Compound & Functional & Remark & Thermochemical threshold at 0 K [eV] \\
\hline
dissociative electron attachment to gas-phase GeH(GeH$_3$) producing GeH⁻ and GeH$_3$ & r2SCAN-D4//ωB97X-D3(BJ) & not checked against measurements & 0.92 \\